Computed values

Cl6 Rb1 Sb1 Zn1 (#149) by r2SCAN+rVV10 → E_form -1.45 eV per atom
Ba4RhAg intermetallic (#15) by DFT (r2SCAN) → ρ × λ (worst axis) 102 ×10⁻¹⁶ Ω m²
Y4Ni3FeO12 (P-1) by r2SCAN+U → E_form -2.60 eV per atom
francium iridium chloride FrIrCl6 (#166) by r2SCAN+rVV10 → mean atoms-in-molecules (AIM) basin volume for Fr 42.9 Å3, mean atoms-in-molecules (AIM) basin volume for Ir 13.5 Å3, mean atoms-in-molecules (AIM) basin volume for Cl 29.3 Å3
lithium copper tungsten oxide Li2CuW2O8 (#2) by DFT (r2SCAN) → effective mass m_n* for electrons 6° away from [10−1] 3.0 mₑ, conduction-band effective mass at 12° to the b direction 18 mₑ
BaY4Al5 intermetallic (#123) by DFT (r2SCAN) → first-neighbor distance r(Y–Al) 3.07 Å, first-neighbor distance r(Ba–Al) 3.57 Å
TaNi2Cu intermetallic (#139) by DFT (r2SCAN) → L* 79, redness (a*) 1, yellowness (b*) 4, CIE 1976 a,b chroma 4
rubidium cadmium thorium oxide Rb2CdThO4 (#10) by r2SCAN shifted to the HSE06 gap → direct absorption edge (α = 1 μm⁻¹) 4.08 eV, theoretical E_onset − E_g 0.51 eV, direct absorption edge (α = 10 μm⁻¹) 5.17 eV, α_dir(589 nm) 0.00 per μm, ideal solar cell efficiency η (thickness L = 0.5 μm, direct absorption) 0.0 %
Fe(H2PO2)3 (R-3) by r2SCAN+rVV10 → average Bader charge of Fe 2.01 e, average Bader charge of H -0.56 e, average Bader charge of P 3.42 e, average Bader charge of O -1.49 e
calcium nickel fluoride CaNiF6 (#148) by r2SCAN+U → electron effective mass in the ab plane 9.1 mₑ, electron mass parallel to the c-axis 11 mₑ
ScTaNi2Pt4 intermetallic (#25) by DFT (r2SCAN) → mean atoms-in-molecules (AIM) basin volume for Sc 9.1 Å3, mean atoms-in-molecules (AIM) basin volume for Ta 12.1 Å3, mean atoms-in-molecules (AIM) basin volume for Ni 11.5 Å3, mean atoms-in-molecules (AIM) basin volume for Pt 18.4 Å3
V2ZnAl intermetallic (#123) by DFT (r2SCAN) (remark: With all its spins parallel, the crystal lies 146 meV per spin above this order in r2SCAN, which is far less than in the model. So its spins don't follow the model, and none of these values can be relied on) → average spin moment per V atom including induced moments 1.72 Bohr magnetons
Y4RuIr (P21/c) by DFT (r2SCAN) → R at λ = 450 nm 48 %, R at λ = 550 nm 50 %, R at λ = 633 nm 53 %, R at λ = 650 nm 53 %
calcium iridium germanide CaIr4Ge2 (#136) by DFT (r2SCAN) → magnitude of C_Q(Ge) 33.1 MHz, frequency of the uppermost Ge NQR line 5.50 MHz
P1 Sb1 Ti1 Zr1 (#164) by DFT (r2SCAN) → optical dielectric constant (real part, 633 nm) 5.3, imaginary part of the dielectric function at 633 nm 17
cadmium germanium phosphide chalcopyrite by DFT (r2SCAN) → VBM-referenced center of mass of the occupied P 3p partial DOS -2.85 eV
copper rhodium selenide CuRhSe2 (#166) by r2SCAN shifted to the HSE06 gap → theoretical E_onset − E_g 0.90 eV, direct absorption edge (α = 10 μm⁻¹) 1.97 eV, α_dir(589 nm) 17 per μm, ideal solar cell efficiency η (thickness L = 0.5 μm, direct absorption) 10.6 %
Bi1 O3 Sb1 (#148) by r2SCAN+rVV10 → atomic volume 15.6 Å³/atom
Ru(TeO3)2 (P21/c) by hybrid DFT (HSE06) → theoretical direct band gap 2.09 eV
rubidium thallium tantalum selenide Rb2TlTaSe4 (#121) by r2SCAN+rVV10 → electron effective mass m* 1.10 mₑ
As1 In1 O3 (#160) by DFT (r2SCAN) → average Bader charge of In 2.01 e, average Bader charge of As 1.77 e, average Bader charge of O -1.26 e
LaRu2PdGa4 intermetallic (#166) by DFT (r2SCAN) → R at λ = 450 nm 47 %, R at λ = 550 nm 48 %, R at λ = 633 nm 51 %, R at λ = 650 nm 52 %
Ca2Cu2Al intermetallic (#71) by DFT (r2SCAN) → interband imaginary permittivity ε″ at 0.5 eV 76, interband imaginary permittivity ε″ at 0.75 eV 72, interband imaginary permittivity ε″ at 1 eV 36, interband imaginary permittivity ε″ at 1.25 eV 32, interband imaginary permittivity ε″ at 1.5 eV 16, interband imaginary permittivity ε″ at 2 eV 9.8
C1 P3 S3 Sc8 (#166) by DFT (r2SCAN) → plasma frequency ω_p 3.06 eV, v_F,rms 3.71 ×10⁵ m/s, product of resistivity and mean free path 21.9 ×10⁻¹⁶ Ω m², ħω_p,min 2.83 eV, ħω_p (max) 3.16 eV, resistivity × MFP along the best axis 20.8 ×10⁻¹⁶ Ω m²